harmonic transition-state theory on r2SCAN+rVV10//rev-vdW-DF2 gives the reaction Al(CH3)3F* + MoF4* → Al(CH3)2F* + Mo(CH3)F4* on Mo(110) (remark: the same calculation in rev-vdW-DF2 missed its lab check on barriers; a pose with a barely broken bond is lower) a log10 of the reverse rate constant in s⁻¹ at 300 °C, per site at unit coverages of 2.2.